Simulation summary

When a germanium atom occupying an aluminum lattice site in monoclinic Al1 H6 I1 O4 (C2/c) (1 in 4) is calculated with DD-PBE0, the calculated max. energy gap near EF is 3.787 eV, the calculated highest occupied to lowest unoccupied eigenvalue gap is 3.787 eV, the M_tot per cell is 1 μB and the maximum local spin moment is 0.273 μB. When a neutral vacant selenium site in orthorhombic S3 Se1 Sn1 Sr2 (Ama2) (28-atom cell) is calculated with HSE, the calculated max. energy gap near EF is 2.470 eV and the calculated highest occupied to lowest unoccupied eigenvalue gap is 2.470 eV. We ran r²SCAN on a neutral Si vacancy in Li4Sr3Si2N6 (C2/m) (45-atom cell) (remark: doubtful: the moment doesn't fit the electron count, so bands are partly filled on this k-mesh) and found that its calculated max. energy gap near EF is 1.238 eV and its calculated highest occupied to lowest unoccupied eigenvalue gap is 0.000 eV. When a gold atom occupying a zinc lattice site in lithium niobate-type zinc metagermanate (1 in 8) is calculated with HSE, the calculated max. energy gap near EF is 2.021 eV, the calculated highest occupied to lowest unoccupied eigenvalue gap is 2.021 eV, the M_tot per cell is 1 μB and the maximum local spin moment is 0.571 μB. We ran DD-r2SCANH on a neutral vacant fluorine site in monoclinic At1 Ba2 F1 O1 (C2/m) (30-atom cell) and found that its calculated max. energy gap near EF is 3.119 eV, its calculated highest occupied to lowest unoccupied eigenvalue gap is 1.721 eV, its M_tot per cell is 1 μB and its maximum local spin moment is 0.037 μB. When a sodium atom occupying a strontium lattice site (site 3 of 3) in triclinic strontium metasilicate (P-1) (1 in 6) is calculated with GGA-PBEsol, the calculated max. energy gap near EF is 4.611 eV and the calculated highest occupied to lowest unoccupied eigenvalue gap is 0.000 eV. When a niobium atom occupying a silicon lattice site in beta-silicon nitride (P63/m) (8.33% Nb) is calculated with HSE, the calculated max. energy gap near EF is 2.162 eV, the calculated highest occupied to lowest unoccupied eigenvalue gap is 1.603 eV and the M_tot per cell is 1 μB. Measurements on undoped Si3N4 (amorphous) find a band gap of 5.0 eV (approximate value). When rhombohedral Ga1 N8 Sc1 Y6 (R-3m) is calculated with DSH, the calculated max. energy gap near EF is 1.376 eV and the calculated highest occupied to lowest unoccupied eigenvalue gap is 1.376 eV.